Calculated properties

* Hf3TaAl2C2 (P3m1), neutral C interstitial, 32-atom cell: optB88-vdW density of states within about 0.4 eV of the Fermi level 0.332 states/eV per atom
* La2RhSi3 (P6/mmm): AM05 density of states within about 0.4 eV of the Fermi level 0.482 states/eV per atom
* CaPtPdGa2 (I-4m2): HSE06 density of states within about 0.4 eV of the Fermi level 0.404 states/eV per atom
* TiW3 (Fm-3m), neutral Ti vacancy, 32-atom cell: HSE06 density of states within about 0.4 eV of the Fermi level 0.616 states/eV per atom
* Sc6Al2CO (Fm-3m), Si substituting for Al, 1 in 8: r2SCAN density of states within about 0.4 eV of the Fermi level 0.478 states/eV per atom
* hexagonal FeGe, Re_Ge (site 2 of 2), 1/18 substitution: PBEsol density of states within about 0.4 eV of the Fermi level 0.863 states/eV per atom, spin polarisation near the Fermi level -45.38 %, net spin moment of the cell 22.63 μB, largest spin moment on one atom 1.449 μB
* Ag7Al (P4/mmm), neutral Vac_Al, 32-atom supercell: LDA density of states within about 0.4 eV of the Fermi level 0.293 states/eV per atom
* YCu2O4 (I4_1/a), Lu_Y, 1/4 substitution: PBEsol density of states within about 0.4 eV of the Fermi level 0.393 states/eV per atom, spin polarisation near the Fermi level 25.88 %, net spin moment of the cell 3.452 μB, largest spin moment on one atom 0.248 μB
* TaW6Al (P4/mmm): r2SCAN+D3(BJ)-ATM density of states within about 0.4 eV of the Fermi level 0.659 states/eV per atom
* Cu3Zn (I4/mmm), Li substituting for Zn, 1 in 9: HSE06 density of states within about 0.4 eV of the Fermi level 0.228 states/eV per atom
* Ir2Pt6GeSi7 (Pm), neutral Pt interstitial, 32-atom cell: HSE06 density of states within about 0.4 eV of the Fermi level 0.150 states/eV per atom
* CrIr3 (Pm-3m), Pd_Cr, 1/8 substitution: HSEsol density of states within about 0.4 eV of the Fermi level 0.580 states/eV per atom, spin polarisation near the Fermi level 21.63 %, net spin moment of the cell 7.98 μB, largest spin moment on one atom 2.875 μB
* Hf3Rh3Ni2B (P-62m), neutral Rh_Hf, 27-atom supercell: r2SCAN+rVV10 density of states within about 0.4 eV of the Fermi level 0.422 states/eV per atom
* TiAu9 (C2/m), In_Au (site 2 of 5), 1/27 substitution: PBEsol density of states within about 0.4 eV of the Fermi level 0.429 states/eV per atom
* NbSn5 (Pmma), neutral O_i, 24-atom supercell: optPBE-vdW density of states within about 0.4 eV of the Fermi level 0.471 states/eV per atom
* MgCu2-type YbFe2: PBEsol+SOC (remark: 4f moments left out) density of states within about 0.4 eV of the Fermi level 1.357 states/eV per atom, largest spin moment on one atom 2.162 μB, largest orbital moment on one atom, in size 0.057 μB
* Sc2Fe3Ir (R-3m), neutral Sc_Ir, 24-atom supercell: PBEsol density of states within about 0.4 eV of the Fermi level 0.889 states/eV per atom, spin polarisation near the Fermi level -4.56 %, net spin moment of the cell 16.43 μB, largest spin moment on one atom 1.817 μB
* NbW6Mo5 (Immm), neutral Vac_W (next to 6 Mo and 2 Nb), 24-atom supercell: r2SCAN density of states within about 0.4 eV of the Fermi level 0.543 states/eV per atom
* ScNi6P4 (P-6m2), neutral Vac_Ni (11-fold site), 33-atom supercell: optB88-vdW density of states within about 0.4 eV of the Fermi level 0.539 states/eV per atom
* MgTiPdIn (P4mm), neutral Vac_In, 32-atom supercell: N12 density of states within about 0.4 eV of the Fermi level 0.892 states/eV per atom
* Fe3Ge (Pm-3m), Sb_Ge, 1/8 substitution: r2SCAN density of states within about 0.4 eV of the Fermi level 0.452 states/eV per atom, spin polarisation near the Fermi level -11.83 %, largest spin moment on one atom 2.756 μB
* ZrBi (P2_13), (001) facet, slab thickness = 5.8 Å: HSE06 density of states within about 0.4 eV of the Fermi level 0.510 states/eV per atom
* Y5ScAl4 (P4/mmm), neutral Sc vacancy, 40-atom cell: rev-vdW-DF2 density of states within about 0.4 eV of the Fermi level 0.777 states/eV per atom
* tetragonal RhSn2 (I4/mcm), substitutional rhenium on the tin site, on 1 of 16 sublattice sites: r2SCAN density of states within about 0.4 eV of the Fermi level 0.485 states/eV per atom